DFT results

We ran revTPSS on CrB-type ScSi and found that its mean atomic volume is 17.8 A^3/atom.

We ran RPBE on the (211) face of hafnium zirconium germanide (Hf2ZrGe2) [P4/mbm, tetragonal] and found that its E_ads(H) from RPBE is -1.06 eV.

We ran r²SCAN on the Er-Au compound Er2Au [Pnma, orthorhombic] and found that its mean atomic volume is 25.1 A^3/atom.

When the Ti-Ir-Ga compound Ti2IrGa3 [P6_3/mmc, hexagonal] is calculated with r²SCAN, the shear elastic modulus is 90 GPa and the elastic modulus (E) is 227 GPa.

When the (101) face of Ru-Zn compound RuZn4 [I4/m, tetragonal] is calculated with r²SCAN, the surface energy σ is 1.42 J m-2.

When NiHfF6 [R-3] is calculated with r2SCAN+U, the calculated smallest valence-to-conduction band separation at the same k-point is 5.54 eV.

When vanadium ruthenium silicide (V2Ru3Si) [P-3m1, trigonal] is calculated with r²SCAN, the magnetic moment per atom is 0.00 μB/atom.

We ran r²SCAN on Mg7Ga [Pmmn] and found that its magnetic moment per atom is 0.00 μB/atom.

We ran HSEsol on CsScP2S7 [C2, monoclinic] and found that its calculated band-gap energy is 3.15 eV.

When the (021) surface of LiNbO3 [Pnma] is calculated with r²SCAN, the surface energy σ is 0.69 J m-2.

We ran r²SCAN on Cu2GaAlSe4 [P2221] and found that its mean atomic volume is 21.7 A^3/atom.

We ran a calculation of effective masses (r2SCAN on HSE06's structure, without spin-orbit coupling) on MgGa2SiN4 [I-42m, tetragonal] and found that its energy separation to the next band at the valence band maximum is 0.66 eV.

When BeSiAsP [I212121] is calculated with r2SCAN+rVV10, the mass density is 3.36 g/cm3, the formation energy with respect to competing phases is 8 meV atom⁻¹ and the E_coh is 4.20 eV atom⁻¹.

When SnGe4Te4Se [R3m] (start: r²SCAN) is calculated with GW (G0W0@r2SCAN), the calculated band-gap energy is 0.88 eV.

We ran r²SCAN on PbSb2O6 [P-31m, trigonal] and found that its compression modulus is 106 GPa.

We ran r2SCAN+rVV10 on the (0001) face of A7 Sb and found that its electron work function is 4.29 eV. Experiment gives Sb (R-3m) a work function of 4.7 eV.

When CaCu3Ir4O12 [Im-3] is calculated with r²SCAN, the formation energy from the elements is -1.07 eV atom⁻¹.

When the (001) face of magnesium phosphide (MgP2) [P4_12_12, tetragonal] is calculated with r²SCAN, the surface energy σ is 0.55 J m-2.

We ran r²SCAN on A15 Mo3Si (remark: +2.39 eV on another face) and found that its E_ads(H) − E_ads(S) (r2SCAN) is 1.77 eV.

When bismuth scandium oxide (BiScO4) [P2/c, monoclinic] is calculated with HSE06, the calculated smallest valence-to-conduction band separation at the same k-point is 2.65 eV and the bandgap calculated with spin–orbit coupling (SOC) is 2.67 eV.

When GeSiS3 [P2_1/c, monoclinic] is calculated with r2SCAN+D4, the mean atomic volume is 23.4 A^3/atom.

When the (101) face of Mg-Pt-Cu compound Mg4PtCu [I422, tetragonal] is calculated with r²SCAN, the surface energy σ is 1.11 J m-2.

We ran r²SCAN on the (041) surface of Rh5Pb3 [Pbam] (remark: on (041), next to Rh) and found that its energy barrier for dissociating gaseous H2O on the surface (r²SCAN) is 0.26 eV, its r²SCAN barrier height ΔE‡ for dissociating adsorbed H2O is 0.79 eV, its transition-state (TS) energy for H2O splitting at the r2SCAN level is 0.259 eV and its EFS(H2O dissociation, adjacent fragments, r²SCAN) is -0.23 eV.

When the (33-1) face of Zn3SeS2 [Cc, monoclinic] is calculated with r²SCAN, the surface energy σ is 0.50 J m-2.